{"formula": "sulfur-doped CuI with a dopant concentration of 10^15.1 cm⁻³, grown at 200 °C and anion share 0.86", "xc": "HSE (33% exact exchange) defect energies in mass action", "remark": "an upper limit", "compensating charge density (log10 of the value in cm⁻³)": 12}
{"formula": "Ge:Ga (N_Ga = 10^20.02 cm⁻³, T_growth = 750 °C)", "xc": "r²SCAN", "remark": "an upper limit", "compensating charge density (log10 of the value in cm⁻³)": 12}
{"formula": "WS2, doped with 10^20.5 cm⁻³ Nb, grown at 1100 °C with anion share 0.77", "xc": "r²SCAN", "remark": "an upper limit", "compensating charge density (log10 of the value in cm⁻³)": 12}
{"formula": "sodium-doped SnS with a dopant concentration of 10^18.4 cm⁻³, grown at 370 °C and anion share 1", "xc": "r²SCAN", "remark": "an upper limit", "compensating charge density (log10 of the value in cm⁻³)": 12}